α-germanium telluride [No. 160], Sn_Ge defect, chemical potentials referenced to the elemental phases | HSE (remark: not checked against measurements) | midgap formation energy: -0.26 eV | most stable charge state with the Fermi level at midgap: 0.00 e | E_f(q = 0, EF = E_VBM): -0.26 eV
hydroxylated monoclinic HfO2(-111), with 2.3 terminal OH and 2.3 bridging OH per nm², reaction O-H* + SiH3(NSi2H6) → O-SiH3* + disilazane (first ligand exchange), 1.31 nm² cell | ωB97M-V//r²SCAN+rVV10 (remark: r2SCAN+rVV10 missed its lab check on barriers; other bonds change too) | ETS − E(separated reactants): -0.54 eV | ΔE‡_rev (adsorbed products): 0.48 eV | effective energy barrier including the desorption step (largest climb from any state to any later state): 0.48 eV
bare Si(100) slab with buckled Si–Si dimers in p(2×2) periodicity, cell footprint 1.18 nm² | HSE06-D3(BJ)//r²SCAN+rVV10 | HOMO level of the slab relative to vacuum: -5.51 eV | conduction-band edge of the slab with respect to the vacuum level: -4.70 eV
gaseous dmae, name: 2-dimethylaminoethoxyl radical | ωB97X-D3(BJ) | net Hirshfeld spin population at the N site: 0.06 | minimum Hirshfeld spin population of an individual CH₂ moiety: 0.10 | highest CH₂ group spin population (Hirshfeld): 0.11 | net Hirshfeld spin population at the O site: 0.70
AlF on NiAl(110) with mixed Al/Ni termination, 0.94 nm² of surface per periodic cell | rev-vdW-DF2 (remark: not checked against measurements; lies above a mixture of thinner and denser layers in rev-vdW-DF2) | integral adsorption energy per adsorbate at 4.3 nm⁻² (negative if bound): -2.17 eV | integral adsorption energy per adsorbate at 6.4 nm⁻² (negative if bound): -2.27 eV | integral adsorption energy per adsorbate at 11.7 nm⁻² (negative if bound): -2.21 eV
reaction NbHCp2* → NbH(Cp)* + (Cp)* on Si-terminated NbSi2(10-12) | RPBE//rev-vdW-DF2 (remark: the barrier may be far too high, as the path may not begin at the reactant's lowest pose; the saddle is mainly another motion than the bond's breaking) | ETS − EIS, with the adsorbed reactant as initial state: 1.35 eV
S_ad on free-standing ML 2H-WS₂ at 4% tensile biaxial strain | rev-vdW-DF2 | stable charge state at midgap Fermi level: 0.00 e
the reaction CHC* → CH* + C* on Al-terminated RuAl(100) | harmonic transition-state theory on rev-vdW-DF2 (remark: this method missed its lab check on barriers) | log10 of the forward rate constant in s⁻¹ at 200 °C: -5.0 | log10 of the forward rate constant in s⁻¹ at 300 °C: -1.9 | log10 of the forward rate constant in s⁻¹ at 400 °C: 0.3 | log10(k_rev/s⁻¹) at 300 °C, per site at unit coverages: 5.3